compound & case & functional & shortest Pb-Au distance from the solute [Å] & Bader charge of the Pb solute [e] & Voronoi volume of the Pb solute [Å³] \\
\hline
Pb segregated at the Σ5 (310)[001] symmetric tilt grain boundary in fcc Au & lowest-energy site, one solute atom per 0.54 nm² & r2SCAN meta-GGA & 2.95 & 0.79 & 22.1 \\